Calculated properties

1. amorphous phase of InGaZnO$_4$ (3 K/ps quench), O atom (bonded to 2 In and 1 Ga; 3.93 Å from the defect) at interstitial H (charge +1; as a hydroxyl; nearest metals Ga at 2.4 Å, In at 2.6 Å, Zn at 2.7 Å, Zn at 2.7 Å and Ga at 2.9 Å): HSE06 on r2SCAN geometries (remark: such values missed their lab check; a learned potential made the glass) ¹⁷O NMR quadrupolar coupling parameter C_Q 5.56 MHz
2. amorphous mixed oxide of indium, gallium and zinc in the atomic proportions 2:3:1, O atom (of a hydroxyl; neighbours Ga at 2.05 Å (which has 5 O), Ga at 2.09 Å (6 O), In at 2.38 Å (5 O); H at 0.969 Å; 0.97 Å from the defect) at interstitial H (charge -1; as a hydroxyl; nearest metals Ga at 2.3 Å, Ga at 2.4 Å, Ga at 2.5 Å, In at 2.5 Å and In at 2.8 Å): HSE06 on r2SCAN geometries (remark: such values missed their lab check; a learned potential made the glass; it may ionize in a larger cell; metals trap two of the electrons, and in HSE06 such forms are almost never as stable as charge +1) ¹⁷O NMR quadrupolar coupling parameter C_Q -5.25 MHz, EFG asymmetry parameter η 0.16
3. amorphous Ga-Zn mixed oxide with a molar Ga-to-Zn ratio of 1:5, O atom (bonded to 4 Zn; 3.08 Å from the defect) at interstitial H (charge -1; as H on metal; nearest metals Zn at 1.6 Å, Zn at 2.7 Å, Zn at 2.8 Å, Zn at 3.0 Å and Zn at 3.2 Å): HSE06 on r2SCAN geometries (remark: such values missed their lab check; a learned potential made the glass; usually not the lowest form at this charge; includes a lasting rearrangement of the glass) ¹⁷O NMR quadrupolar coupling parameter C_Q -1.70 MHz
4. amorphous In-Zn mixed oxide with a molar In-to-Zn ratio of 1:2, O atom (bonded to 4 In; 2.70 Å from the defect) at an O vacancy (charge 0; the missing O was bonded to 1 In and 3 Zn; nearest metals In at 1.3 Å, Zn at 1.7 Å, Zn at 2.4 Å, Zn at 2.6 Å and Zn at 3.5 Å): LAK on r2SCAN geometries (remark: such values missed their lab check; a learned potential made the glass) ¹⁷O NMR quadrupolar coupling parameter C_Q -2.10 MHz
5. amorphous mixed oxide of indium, gallium and zinc in the atomic proportions 1:1:2, O atom (bonded to 1 In and 2 Zn; to 1 In, 1 Ga and 1 Zn without the defect; 2.44 Å from the defect) at an O vacancy holding one H (charge -1; as H on metal; the missing O was bonded to 2 Ga and 1 Zn; nearest metals Ga at 1.6 Å, Zn at 2.0 Å, In at 3.0 Å, Zn at 3.2 Å and Zn at 3.4 Å): LAK on r2SCAN geometries (remark: such values missed their lab check; a learned potential made the glass; it may ionize in a larger cell; metals trap two of the electrons, and in HSE06 such forms are almost never as stable as charge +1; includes a lasting rearrangement of the glass) ¹⁷O NMR quadrupolar coupling parameter C_Q 5.44 MHz
6. amorphous mixed oxide of indium, gallium and zinc in the atomic proportions 1:4:1, O atom (bonded to 4 Ga; 3.11 Å from the defect) at an O vacancy holding two H (charge +2; as one H on metal and a hydroxyl; the missing O was bonded to 3 Ga; nearest metals Ga at 1.8 Å, Ga at 2.4 Å, Ga at 2.8 Å, Ga at 2.9 Å and Ga at 3.1 Å): LAK on r2SCAN geometries (remark: such values missed their lab check; a learned potential made the glass) ¹⁷O NMR quadrupolar coupling parameter C_Q -2.31 MHz
7. amorphous mixed oxide of indium, gallium and zinc in the atomic proportions 2:2:1, O atom (bonded to 2 In and 1 Ga; 2.90 Å from the defect) at interstitial H (charge -1; as H on metal; nearest metals In at 1.7 Å, Ga at 2.5 Å, Ga at 2.6 Å, Ga at 3.3 Å and Ga at 3.3 Å): LAK on r2SCAN geometries (remark: such values missed their lab check; a learned potential made the glass; the structure isn't a minimum in HSE06; usually not the lowest form at this charge) ¹⁷O NMR quadrupolar coupling parameter C_Q 4.80 MHz
8. amorphous mixed oxide of indium, gallium and zinc in the atomic proportions 1:3:6, O atom (bonded to 1 In and 2 Ga at 1.88 to 2.13 Å), quenched structure 1, no defects: DFT (r2SCAN) (remark: such values missed their lab check; a learned potential made the glass) ¹⁷O NMR quadrupolar coupling parameter C_Q 5.37 MHz, EFG asymmetry parameter η 0.23
9. amorphous In-Ga-Zn oxide (In:Ga:Zn = 4:1:1), O atom (bonded to 2 In and 1 Ga at 1.85 to 2.17 Å), defect-free, quenched sample 2: LAK on r2SCAN geometries (remark: such values missed their lab check; a learned potential made the glass) ¹⁷O NMR quadrupolar coupling parameter C_Q 4.01 MHz
10. amorphous In-Zn mixed oxide with a molar In-to-Zn ratio of 5:1, O atom (bonded to 3 In and 1 Zn; 3.53 Å from the defect) at interstitial H (charge +1; as a hydroxyl; nearest metals Zn at 2.6 Å, In at 2.7 Å, Zn at 2.8 Å, In at 2.9 Å and In at 3.2 Å): DFT (r2SCAN) (remark: such values missed their lab check; a learned potential made the glass) ¹⁷O NMR quadrupolar coupling parameter C_Q 5.01 MHz, EFG asymmetry parameter η 0.40
11. amorphous mixed oxide of indium, gallium and zinc in the atomic proportions 2:1:1, O atom (bonded to 1 In, 1 Ga and 1 Zn; 2.97 Å from the defect) at an O vacancy holding one H (charge -1; as H on metal; the missing O was bonded to 1 In and 2 Ga; nearest metals Ga at 1.8 Å, In at 2.1 Å, Ga at 2.7 Å, In at 3.2 Å and Zn at 3.3 Å): HSE06 on r2SCAN geometries (remark: such values missed their lab check; a learned potential made the glass; it may ionize in a larger cell; metals trap two of the electrons, and in HSE06 such forms are almost never as stable as charge +1; includes a lasting rearrangement of the glass) ¹⁷O NMR quadrupolar coupling parameter C_Q 5.64 MHz
12. amorphous mixed oxide of indium, gallium and zinc in the atomic proportions 3:1:2, O atom (bonded to 4 In; 2.57 Å from the defect) at an O vacancy holding two H (charge 0; as two H on metals; the missing O was bonded to 4 In; nearest metals In at 1.9 Å, In at 2.2 Å, In at 2.4 Å, In at 2.4 Å and Ga at 3.4 Å): DFT (r2SCAN) (remark: such values missed their lab check; a learned potential made the glass) ¹⁷O NMR quadrupolar coupling parameter C_Q -1.72 MHz, EFG asymmetry parameter η 0.40
13. amorphous Ga$_2$O$_3$, O atom (bonded to 3 Ga; 3.26 Å from the defect) at interstitial H (charge -1; as H on metal; nearest metals Ga at 1.5 Å, Ga at 3.0 Å, Ga at 3.1 Å, Ga at 3.1 Å and Ga at 3.2 Å): HSE06 on r2SCAN geometries (remark: such values missed their lab check; a learned potential made the glass; usually not the lowest form at this charge) ¹⁷O NMR quadrupolar coupling parameter C_Q 5.61 MHz
14. amorphous In-Ga-Zn oxide (In:Ga:Zn = 1:3:2), O atom (bonded to 1 Ga and 3 Zn; to 1 In, 1 Ga and 2 Zn without the defect; 2.20 Å from the defect) at an O vacancy (charge +2; the missing O was bonded to 1 In, 1 Ga and 1 Zn; nearest metals Zn at 1.7 Å, Ga at 2.0 Å, In at 2.3 Å, Ga at 2.6 Å and Ga at 2.8 Å): DFT (r2SCAN) (remark: such values missed their lab check; a learned potential made the glass) ¹⁷O NMR quadrupolar coupling parameter C_Q 2.97 MHz, EFG asymmetry parameter η 0.81
15. amorphous In-Zn oxide (In:Zn = 1:1), O atom (bonded to 2 In and 2 Zn; to 2 In and 3 Zn without the defect; 2.45 Å from the defect) at interstitial H (charge -1; as H on metal; nearest metals Zn at 1.7 Å, In at 1.8 Å, Zn at 2.5 Å, In at 2.8 Å and Zn at 3.3 Å): HSE06 on r2SCAN geometries (remark: such values missed their lab check; a learned potential made the glass; usually not the lowest form at this charge) ¹⁷O NMR quadrupolar coupling parameter C_Q -3.60 MHz
16. amorphous mixed oxide of indium, gallium and zinc in the atomic proportions 5:1:3, O atom (bonded to 3 In and 1 Zn; 3.35 Å from the defect) at interstitial H (charge +1; as a hydroxyl; nearest metals In at 2.6 Å, Zn at 2.6 Å, In at 2.6 Å, In at 2.6 Å and In at 2.7 Å): DFT (r2SCAN) (remark: such values missed their lab check; a learned potential made the glass; the sign means little, as η is near 1) ¹⁷O NMR quadrupolar coupling parameter C_Q -1.41 MHz, EFG asymmetry parameter η 0.92
17. amorphous mixed oxide of indium, gallium and zinc in the atomic proportions 2:1:3, O atom (bonded to 2 In and 1 Ga; 3.71 Å from the defect) at interstitial H (charge -1; as a hydroxyl; nearest metals Zn at 2.5 Å, Zn at 2.6 Å, In at 2.7 Å, In at 2.9 Å and Zn at 2.9 Å): LAK on r2SCAN geometries (remark: such values missed their lab check; a learned potential made the glass; it may ionize in a larger cell; metals trap two of the electrons, and in HSE06 such forms are almost never as stable as charge +1) ¹⁷O NMR quadrupolar coupling parameter C_Q 4.03 MHz
18. amorphous Ga-Zn mixed oxide with a molar Ga-to-Zn ratio of 1:1, O atom (bonded to 1 Ga and 3 Zn; 1.96 Å from the defect) at an O vacancy (charge +2; the missing O was bonded to 1 Ga and 3 Zn; nearest metals Ga at 2.1 Å, Zn at 2.2 Å, Zn at 2.2 Å, Zn at 2.2 Å and Ga at 3.0 Å): HSE06 on r2SCAN geometries (remark: such values missed their lab check; a learned potential made the glass; includes a lasting rearrangement of the glass) ¹⁷O NMR quadrupolar coupling parameter C_Q -3.88 MHz
19. amorphous In-Ga oxide (In:Ga = 1:5), O atom (bonded to 1 In and 2 Ga; 3.58 Å from the defect) at interstitial H (charge -1; as a hydroxyl; nearest metals Ga at 2.3 Å, Ga at 2.4 Å, In at 2.6 Å, Ga at 2.8 Å and Ga at 3.0 Å): LAK on r2SCAN geometries (remark: such values missed their lab check; a learned potential made the glass; metals trap two of the electrons, and in HSE06 such forms are almost never as stable as charge +1) ¹⁷O NMR quadrupolar coupling parameter C_Q 3.56 MHz
20. amorphous mixed oxide of indium, gallium and zinc in the atomic proportions 10:1:1, O atom (bonded to 4 In; 2.99 Å from the defect) (the lower in coupling of 2 such) at interstitial H (charge -1; as H on metal; nearest metals In at 1.8 Å, In at 2.1 Å, Ga at 2.9 Å, In at 3.6 Å and In at 3.7 Å): DFT (r2SCAN) (remark: such values missed their lab check; a learned potential made the glass; usually not the lowest form at this charge) ¹⁷O NMR quadrupolar coupling parameter C_Q -1.19 MHz, EFG asymmetry parameter η 0.84
21. amorphous mixed oxide of indium, gallium and zinc in the atomic proportions 5:1:6, O atom (bonded to 1 In and 3 Zn; 2.92 Å from the defect) at an O vacancy holding one H (charge +1; as H on metal; the missing O was bonded to 2 In and 2 Zn; nearest metals Zn at 2.0 Å, In at 2.3 Å, Zn at 2.4 Å, In at 2.5 Å and Zn at 2.9 Å): DFT (r2SCAN) (remark: such values missed their lab check; a learned potential made the glass) ¹⁷O NMR quadrupolar coupling parameter C_Q 1.55 MHz, EFG asymmetry parameter η 0.64
22. amorphous mixed oxide of indium, gallium and zinc in the atomic proportions 4:2:3, O atom (bonded to 1 In, 1 Ga and 1 Zn; to 1 In, 1 Ga and 2 Zn without the defect; 1.51 Å from the defect) at interstitial H (charge +1; as a hydroxyl; nearest metals Zn at 2.3 Å, In at 2.4 Å, Ga at 2.5 Å, Zn at 2.7 Å and In at 3.0 Å): DFT (r2SCAN) (remark: such values missed their lab check; a learned potential made the glass; includes a lasting rearrangement of the glass; the sign means little, as η is near 1) ¹⁷O NMR quadrupolar coupling parameter C_Q 2.92 MHz, EFG asymmetry parameter η 0.95
23. amorphous mixed oxide of indium, gallium and zinc in the atomic proportions 2:1:2, O atom (bonded to 1 In and 3 Zn; 3.37 Å from the defect) at an O vacancy (charge +2; the missing O was bonded to 1 In and 2 Ga; nearest metals Ga at 2.6 Å, In at 2.7 Å, Ga at 2.8 Å, Zn at 3.3 Å and Ga at 3.3 Å): HSE06 on r2SCAN geometries (remark: such values missed their lab check; a learned potential made the glass) ¹⁷O NMR quadrupolar coupling parameter C_Q -3.91 MHz
24. amorphous In-Ga mixed oxide with a molar In-to-Ga ratio of 1:1, O atom (bonded to 1 In and 2 Ga; 3.04 Å from the defect) at an O vacancy (charge 0; the missing O was bonded to 1 In and 2 Ga; nearest metals Ga at 1.6 Å, In at 1.6 Å, Ga at 2.7 Å, Ga at 3.0 Å and In at 3.2 Å): HSE06 on r2SCAN geometries (remark: such values missed their lab check; a learned potential made the glass; the sign means little, as η is near 1) ¹⁷O NMR quadrupolar coupling parameter C_Q 3.65 MHz
25. amorphous mixed oxide of indium, gallium and zinc in the atomic proportions 3:2:1, O atom (bonded to 1 In, 2 Ga and 1 Zn at 1.90 to 2.29 Å), quenched structure 1, no defects: DFT (r2SCAN) (remark: such values missed their lab check; a learned potential made the glass) ¹⁷O NMR quadrupolar coupling parameter C_Q 2.99 MHz, EFG asymmetry parameter η 0.27
26. amorphous In-Ga mixed oxide with a molar In-to-Ga ratio of 1:2, O atom (bonded to 4 Ga; 3.10 Å from the defect) at interstitial H (charge +1; as a hydroxyl; nearest metals Ga at 2.5 Å, Ga at 2.5 Å, Ga at 2.7 Å, Ga at 3.3 Å and Ga at 3.5 Å): HSE06 on r2SCAN geometries (remark: such values missed their lab check; a learned potential made the glass) ¹⁷O NMR quadrupolar coupling parameter C_Q 2.10 MHz
27. amorphous Ga-Zn mixed oxide with a molar Ga-to-Zn ratio of 1:2, O atom (bonded to 1 Ga and 3 Zn at 1.88 to 2.07 Å), quenched structure 2, no defects: DFT (r2SCAN) (remark: such values missed their lab check; a learned potential made the glass) ¹⁷O NMR quadrupolar coupling parameter C_Q 3.34 MHz, EFG asymmetry parameter η 0.23
28. amorphous mixed oxide of indium, gallium and zinc in the atomic proportions 1:2:1, O atom (bonded to 1 In, 2 Ga and 1 Zn; 3.79 Å from the defect) at interstitial H (charge -1; as a hydroxyl; nearest metals Zn at 2.5 Å, Zn at 2.5 Å, Zn at 2.5 Å, Ga at 3.2 Å and Ga at 3.2 Å): LAK on r2SCAN geometries (remark: such values missed their lab check; a learned potential made the glass; metals trap two of the electrons, and in HSE06 such forms are almost never as stable as charge +1; includes a lasting rearrangement of the glass) ¹⁷O NMR quadrupolar coupling parameter C_Q 1.98 MHz